DFT results

[hybrid DFT (HSE06)] GaAlBAs2P [P21]: crystallographic density D_x = 4.269 g cm⁻³, ⟨d_NN⟩ = 2.242 angstrom
[DFT (r2SCAN)] TlAlF6 [R-3]: crystallographic density D_x = 5.675 g cm⁻³, ⟨d_NN⟩ = 1.853 angstrom, cell parameter a = 5.031 angstrom, unit cell dimension c = 13.83 angstrom, ⟨d_NN⟩ (Al site, 6-fold coordination) = 1.807 angstrom
[DFT (PBEsol)] Fe₅CoRh₂ [#131]: crystallographic density D_x = 9.322 g cm⁻³, ⟨d_NN⟩ = 2.480 angstrom, cell parameter a = 5.792 angstrom, unit cell dimension c = 5.778 angstrom
[hybrid DFT (HSE06)] BeO₂ [#205]: crystallographic density D_x = 3.515 g cm⁻³, ⟨d_NN⟩ = 1.562 angstrom, cell parameter a = 4.263 angstrom, ⟨d_NN⟩ (Be site, 6-fold coordination) = 1.814 angstrom
[DFT (r2SCAN)] RbScS₂ [#194]: crystallographic density D_x = 3.314 g cm⁻³, ⟨d_NN⟩ = 2.786 angstrom, cell parameter a = 3.851 angstrom, unit cell dimension c = 15.18 angstrom, ⟨d_NN⟩ (Rb site, 6-fold coordination) = 3.271 angstrom
[hybrid DFT (HSE06)] ordered Mg₀.₄Zn₀.₆S₀.₂Se₀.₈ [#160]: crystallographic density D_x = 4.164 g cm⁻³, ⟨d_NN⟩ = 2.452 angstrom, cell parameter a = 4.057 angstrom, unit cell dimension c = 49.75 angstrom, ⟨d_NN⟩ (Mg site, 4-fold coordination) = 2.513 angstrom
[DFT (r2SCAN)] Ta3Nb2MoC6 [P3m1]: crystallographic density D_x = 11.22 g cm⁻³, ⟨d_NN⟩ = 2.221 angstrom, cell parameter a = 3.152 angstrom, unit cell dimension c = 15.43 angstrom, ⟨d_NN⟩ (Mo site, 6-fold coordination) = 2.215 angstrom
[DFT (r2SCAN)] CrMn₂Pt [#225] (remark: doubtful): crystallographic density D_x = 9.663 g cm⁻³, ⟨d_NN⟩ = 2.711 angstrom, cell parameter a = 6.260 angstrom, ⟨d_NN⟩ (Pt site, 8-fold coordination) = 2.711 angstrom
[DFT (r2SCAN)] W₆PtAl [#123]: crystallographic density D_x = 17.65 g cm⁻³, ⟨d_NN⟩ = 2.733 angstrom, cell parameter a = 4.195 angstrom, unit cell dimension c = 7.082 angstrom, ⟨d_NN⟩ (Al site, 12-fold coordination) = 2.803 angstrom
[r²SCAN+D3(BJ)] ordered ZrSTe₀.₅Se₀.₅ [#26]: crystallographic density D_x = 4.795 g cm⁻³, ⟨d_NN⟩ = 2.631 angstrom, cell parameter a = 3.777 angstrom, unit-cell edge length b = 6.520 angstrom, unit cell dimension c = 12.74 angstrom, ⟨d_NN⟩ (Zr site, 6-fold coordination) = 2.681 angstrom
[DFT (r2SCAN)] PbGe₄SiN₈ [#82]: crystallographic density D_x = 6.353 g cm⁻³, ⟨d_NN⟩ = 1.821 angstrom, cell parameter a = 6.907 angstrom, unit cell dimension c = 6.990 angstrom, ⟨d_NN⟩ (Pb site, 4-fold coordination) = 2.063 angstrom
[DFT (PBEsol)] EuCo₂Sb₂ [#139]: crystallographic density D_x = 8.740 g cm⁻³, ⟨d_NN⟩ = 2.633 angstrom, cell parameter a = 4.241 angstrom, unit cell dimension c = 10.84 angstrom, ⟨d_NN⟩ (Co site, 4-fold coordination) = 2.457 angstrom
[DFT (r2SCAN)] ZrCr₃Al₂C₂ [#156]: crystallographic density D_x = 5.465 g cm⁻³, ⟨d_NN⟩ = 2.178 angstrom, cell parameter a = 2.946 angstrom, unit cell dimension c = 13.15 angstrom, ⟨d_NN⟩ (Zr site, 3-fold coordination) = 2.262 angstrom
[DFT (r2SCAN)] MoPb₃S₆Se₂ [#12]: crystallographic density D_x = 5.539 g cm⁻³, ⟨d_NN⟩ = 2.566 angstrom, cell parameter a = 13.13 angstrom, unit-cell edge length b = 7.802 angstrom, unit cell dimension c = 7.477 angstrom, lattice angle β of the conventional cell = 123.3 deg
[DFT (r2SCAN)] RuRh₂CoAl₄ [#166]: crystallographic density D_x = 7.716 g cm⁻³, ⟨d_NN⟩ = 2.511 angstrom, cell parameter a = 4.161 angstrom, unit cell dimension c = 20.40 angstrom, ⟨d_NN⟩ (Ru site, 8-fold coordination) = 2.558 angstrom
[DFT (PBEsol)] TiReAs2 [Pmc21]: crystallographic density D_x = 10.07 g cm⁻³, ⟨d_NN⟩ = 2.493 angstrom, cell parameter a = 3.334 angstrom, unit-cell edge length b = 6.387 angstrom, unit cell dimension c = 5.947 angstrom, ⟨d_NN⟩ (Re site, 6-fold coordination) = 2.560 angstrom